First-principles data

| compound | symmetry | case | method | theoretical electronic band gap [eV] |
|---|---|---|---|---|
| Na2CdThTe4 | P2/m | - | DSH | 1.77 |
| AgCu2PS4 | I-42m | - | GW (G0W0 from PBE) | 2.06 |
| LiScAlBiO6 | R3 | +3% [1-100] uniaxial strain | DFT (LDA) | 1.25 |
| CrMn2Ga | Fm-3m | (001)-plane biaxial strain: +1.2% | r2SCAN+SOC | 0.00 |